Calculated properties

crystal, case, method, remark, shortest Si–N bond length [Å], maximum bond distance r_max(Si–N) [Å], shortest Si–C bond length [Å], maximum bond distance r_max(Si–C) [Å], height above the topmost non-hydrogen atom of the adsorbate-free surface [Å]
"hydroxylated anatase TiO2(001), with 4.7 terminal OH per nm²", "Si atom (bonded to 2 N and 2 C) of intact adsorbed SiMe2(NMe2)2, coverage 0.78 per nm²", r²SCAN+rVV10, "the real surface's full reconstruction is left out; at best metastable, as a reacted form is lower", 1.72, 1.83, 1.85, 1.86, 2.0